compound & case & functional & remark & result \\
\hline
thermal ALD of Ni2Si on Ni-terminated δ-Ni2Si(100) (axes b < a < c) from Ni(EtCp)2, then SiH2Cl2 & doses: 10 Pa for 2 s then 100 Pa for 10 s, with 5 s purges & a mean-field microkinetic model on optB88-vdW//rev-vdW-DF2 (worse than guessing on published processes) & this model missed its lab check; growth from the precursor alone may be false; the model has no sink for the precursor's carbon, so any that stays limits growth; some by-products' volatility is assumed; unlimited, CVD-like growth from an endless supply of gas, off the film's composition, with solid C favoured; the amount may depend on the film's assumed reach & net number of Ni atoms deposited per unit area per cycle at 400 °C 64 atoms/nm²; net number of Si atoms deposited per unit area per cycle at 400 °C 130 atoms/nm² \\
thermal ABC-type ALD of NiSi2 (A = NiCl2, B = SiCl4, C = H2) on Si-terminated NiSi2(111) & doses: 10 Pa for 2 s then 100 Pa for 10 s then 100 Pa for 10 s, with 5 s purges & a mean-field microkinetic model on rev-vdW-DF2 (worse than guessing on published processes) & this model missed its lab check; growth from the precursor alone may be false; some by-products' volatility is assumed; saturation is unsure, as dense layers rebuild the surface; no growth of NiSi2; that may be false, as this functional puts deposition too far uphill; not yet steady; growth may be false, as a reactant would probably just condense & net number of Ni atoms deposited per unit area per cycle at 200 °C 0.032 atoms/nm²; net number of Si atoms deposited per unit area per cycle at 200 °C 0.00 atoms/nm² \\
thermal ALD, film: NiSi, starting surface: NiSi(111), mixed Ni/Si termination, pulse sequence: Ni(CH2CHCH2)2, SiH3N(CH3)2 & doses: 10 Pa for 2 s then 100 Pa for 10 s, with 5 s purges & a mean-field microkinetic model on optB88-vdW//rev-vdW-DF2 (worse than guessing on published processes) & this model missed its lab check; growth from the precursor alone may be false; the model has no sink for the precursor's carbon, so any that stays limits growth; no growth of NiSi, with solid C favoured; that may be false, as this functional puts deposition too far uphill & net number of Ni atoms deposited per unit area per cycle at 200 °C 0.026 atoms/nm²; net number of Si atoms deposited per unit area per cycle at 200 °C 0.026 atoms/nm² \\